| Crystal | Symmetry | System | Theory | Result | observed |
|---|---|---|---|---|---|
| RuLaGe3 | I4mm | V_La^0, 25-atom simulation cell | HSE06 | density of states N(E) averaged over approximately EF ± 0.4 eV 0.389 states/eV per atom | - |
| Nb (111) surface | Fd-3m | film 11.0 angstroms in thickness | r2SCAN | surface energy σ 2.5 J/m^2 | Nb (Im-3m): mean surface energy 2.1 J/m² (high temperature, printed temperature unit doubtful) |
| Cu2NiCo3 | P-6m2 | - | PBEsol+DMFT | largest local d moment surviving at long times in the paramagnet 0.852 μB; instantaneous d-shell moment (maximum over sites) 1.635 μB; quasiparticle mass enhancement 2.221 | - |
| HgTe | P3221 | Ge substituting for Te, 8.33% Ge | PBEsol+D3(BJ) | computed largest energy gap near the Fermi level 0.260 eV; computed energy gap between occupied and unoccupied states 0.176 eV | undoped HgTe (F-43m): band gap 0.0 eV (300 K) |